Simulation summary

## KMoCl4 (space group P-1)
r²SCAN+rVV10 results
mean atomic volume: 24.4 Å^3/atom

## BaCeW2N6 (space group Amm2)
r2SCAN meta-GGA results
enthalpy of formation: -1.04 eV atom⁻¹

## Cs4GeS4 (space group P42/nmc)
DFT (PBE) results
net magnetic moment μ: 0.00 μB per atom

## MgSiSe3 (space group P21)
r²SCAN+rVV10 results
net magnetic moment μ: 0.00 μB per atom